compound	case	functional	remark	M_tot per cell [Bohr magnetons]	maximum spin magnetic moment on a single atom [Bohr magnetons]
ScSbTe₃	Pb-on-Sc substitution in a sheet, on 1 of 4 sublattice sites	PBE	doubtful	0.312	0.053